Calculated properties

| crystal | symmetry | functional | result |
|---|---|---|---|
| CdAlBiTe | R3m | hybrid DFT (HSE06) | electronic permittivity 10.96; lowest optical vibration at Γ 34 cm⁻¹; highest vibration at Γ, with the longitudinal shift 313 cm⁻¹ |
| SrGa2As2O7 | R32 | hybrid DFT (HSE06) | electronic permittivity 2.94; lowest optical vibration at Γ 48 cm⁻¹; highest vibration at Γ, with the longitudinal shift 987 cm⁻¹ |
| ScGaO3 | P63cm | DFT (r2SCAN) | electronic permittivity 4.17; lowest optical vibration at Γ 115 cm⁻¹; highest vibration at Γ, with the longitudinal shift 734 cm⁻¹; mean frequency of the polar vibrations 313 cm⁻¹ |
| Zn₂HfO₄ | P4₁22 | hybrid DFT (HSE06) | electronic permittivity 3.85; lowest optical vibration at Γ 60 cm⁻¹; highest vibration at Γ, with the longitudinal shift 692 cm⁻¹ |